First-principles data

compound	symmetry	case	theory	remark	isotropic ¹³⁹La hyperfine coupling a [MHz]	axial ¹³⁹La hyperfine coupling b (A∥ = a + 2b) [MHz]
hexagonal La₂O₃	P3̄m1	nitrogen–silicon defect pair (N_O–Si_La), charge +1, spin 1/2, on the O site with 6 La at a mean 2.73 Å, about Cs symmetry, nucleus: La with 6 O at 2.39 to 2.73 Å and 1 N at 2.41 Å, 2.41 Å from the atom with the most spin	DD-PBE0 on HSE06 geometries	this charge is never the stable one; the isotropic part lacks core polarization	278	64.0
monoclinic ZrO₂	P2₁/c	lanthanum–titanium defect pair (La_Zr–Ti_Zr), charge -2, spin 1/2, about C1 symmetry, nucleus: La with 7 O at 2.27 to 2.48 Å, part of the defect, 3.8 Å from the atom with the most spin	r2SCAN on HSE06 geometries	hardly checked against measurements for such a metal; the isotropic part lacks core polarization	4.65	0.41
hafnon (HfSiO₄)	-	lanthanum–lanthanum defect pair (La_Hf–La_Hf), charge -1, spin 1/2, about C2h symmetry, nucleus: La with 8 O at 2.27 to 2.50 Å, part of the defect, 2.33 Å from the atom with the most spin, mean of 2 alike	HSE06	the isotropic part lacks core polarization	-32.6	55.0
ordered Hf₀.₅Zr₀.₅O₂	Pc	lanthanum–tungsten defect pair (La_Zr–W_Hf), polar orthorhombic phase, Hf and Zr in alternate (001) planes, charge 0, spin 1/2, about C1 symmetry, nucleus: La with 8 O at 2.29 to 2.89 Å, part of the defect, 3.74 Å from the atom with the most spin	PBEsol on HSE06 geometries	hardly checked against measurements for such a metal; the isotropic part lacks core polarization	-0.14	0.57